rhombohedral InSbSeTe₂ [R-3m], R-3m-type order, 33% pairs of dissimilar atoms / r2SCAN+D3(BJ) (remark: doubtful) / mean electron mass: 0.23 m_e
orthorhombic Ir₇Pt [Fmm2] / WC / density of states within about 0.2 eV of the Fermi level: 1.238 states/eV per atom
orthorhombic NbNiGe [Pnma], +2% biaxial strain parallel to (001) / DFT (PBEsol) / density of states within about 0.4 eV of the Fermi level: 0.612 states/eV per atom / energy relative to the unstrained cell: 11.06 meV/atom / mean in-plane stress, positive in tension: 6.335 GPa
rhombohedral P₈Te₉ [R-3m] / r2SCAN+D3(BJ) / energy of formation: 0.23 eV/atom